Computed values

compound	symmetry	theory	result
LuOI	No. 129	a calculation of effective masses (r²SCAN on HSE06+D3's structure, without spin-orbit coupling)	mean hole mass 0.64 mₑ; density-of-states mass of the electrons 4.55 mₑ; electron mass in the lightest direction 1.59 mₑ; electron mass in the heaviest direction 3.52 mₑ; electrons' distance to the next band at their edge 0.04 eV; density-of-states mass of the holes 3.21 mₑ
ZnSc2S4	Fd-3m	r²SCAN, averaged at 300 K	mean hole mass 0.79 mₑ
InI	No. 63	r²SCAN, without spin-orbit coupling, averaged at 300 K	mean hole mass 0.29 mₑ
HgAsO₃	No. 162	r²SCAN, averaged at 300 K	mean hole mass 0.80 mₑ
WHg₂O₄	No. 15	r²SCAN+rVV10, averaged at 300 K	mean hole mass 1.56 mₑ
Ag₃LiBr₄	No. 221	r²SCAN+rVV10, averaged at 300 K	mean hole mass 0.73 mₑ
SnNaN	No. 186	r²SCAN, averaged at 300 K	mean hole mass 1.22 mₑ
SrLuScO4	Cmc21	r²SCAN, averaged at 300 K	mean hole mass 2.73 mₑ
AuBr	No. 138	r²SCAN, averaged at 300 K	mean hole mass 0.66 mₑ
KAg3Se2	C2/m	r²SCAN+rVV10, averaged at 300 K	mean hole mass 0.75 mₑ
ErSeI	Pmmn	r²SCAN, averaged at 300 K	mean hole mass 0.77 mₑ
Ca₂SBr₂	No. 166	r²SCAN+rVV10, averaged at 300 K	mean hole mass 1.19 mₑ
Zn₂S₂O₄	No. 122	r²SCAN, averaged at 300 K	mean hole mass 4.64 mₑ
AgP₂	No. 14	r²SCAN, averaged at 300 K	mean hole mass 0.46 mₑ
Cd₄Mn₂Ba₃Sb₆	No. 12	r²SCAN+rVV10, averaged at 300 K	mean hole mass 0.30 mₑ
Ga₃Cu₃Te₂I₈	No. 21	a calculation of effective masses (r²SCAN on HSE06+D3's structure, without spin-orbit coupling)	mean hole mass 1.12 mₑ; density-of-states mass of the electrons 0.41 mₑ; electron mass in the lightest direction 0.35 mₑ; electron mass in the heaviest direction 0.65 mₑ; electrons' distance to the next band at their edge 0.21 eV; density-of-states mass of the holes 2.74 mₑ
SnO	No. 14	r²SCAN, averaged at 300 K	mean hole mass 0.59 mₑ
Ba₂LiNaSb₂	No. 51	r²SCAN+rVV10, averaged at 300 K	mean hole mass 0.28 mₑ
AlGaIn₂O₆	No. 187	a calculation of effective masses (r²SCAN on HSE06's structure, without spin-orbit coupling)	mean hole mass 3.95 mₑ; density-of-states mass of the electrons 0.27 mₑ; electron mass in the lightest direction 0.27 mₑ; electron mass in the heaviest direction 0.28 mₑ; electrons' distance to the next band at their edge 2.20 eV; density-of-states mass of the holes 12.51 mₑ
InCl	No. 225	r²SCAN, averaged at 300 K	mean hole mass 0.36 mₑ
Sn₂TeBr₂	No. 166	r²SCAN, averaged at 300 K	mean hole mass 0.58 mₑ
PbZrAs₂O₈	No. 12	r²SCAN, averaged at 300 K	mean hole mass 1.75 mₑ
monoclinic WCdSr₂O₆	-	r²SCAN, averaged at 300 K	mean hole mass 2.80 mₑ
GaSiS	R-3m	r²SCAN+rVV10, averaged at 300 K	mean hole mass 0.45 mₑ